Sc6TeSe5 (P-6m2) was studied in the RPA on formation and cohesion (on r2SCAN's orbitals), where its RPA formation energy equals -1.68 eV/atom and its atomisation energy per atom within the random phase approximation (RPA) equals 4.82 eV/atom.
GaGe2Sb (I-42d) was studied in the RPA on formation and cohesion (on r2SCAN's orbitals), where its RPA formation energy equals 0.01 eV/atom and its atomisation energy per atom within the random phase approximation (RPA) equals 3.28 eV/atom.
CaAgZn (C2/m) was studied in the RPA on formation and cohesion (on r2SCAN's orbitals), where its RPA formation energy equals -0.25 eV/atom and its atomisation energy per atom within the random phase approximation (RPA) equals 2.05 eV/atom.
In experiments on Zr2Si (I4/mcm), the formation enthalpy is -210 kJ/mol, or -0.724 eV/atom (298 K). Zr2Si (I4/mcm) was studied in the RPA on formation and cohesion (on r2SCAN's orbitals) (remark: from hcp Zr), where its RPA formation energy equals -0.80 eV/atom.
Within the RPA on formation and cohesion (on r2SCAN's orbitals), Fe5Co4 (I4/mmm) (remark: from ferromagnetic hcp Co) is found to have a RPA formation energy of -0.14 eV/atom.
Within the RPA on formation and cohesion (on r2SCAN's orbitals), FeB2 (Pnma) is found to have a RPA formation energy of -0.18 eV/atom and an atomisation energy per atom within the random phase approximation (RPA) of 5.31 eV/atom.
La3AlSe6 (Cmc2_1) was studied in the RPA on formation and cohesion (on r2SCAN's orbitals), where its RPA formation energy equals -1.93 eV/atom.
Within the RPA on formation and cohesion (on r2SCAN's orbitals), IrPt2 (P-3m1) is found to have a RPA formation energy of 0.03 eV/atom and an atomisation energy per atom within the random phase approximation (RPA) of 6.10 eV/atom.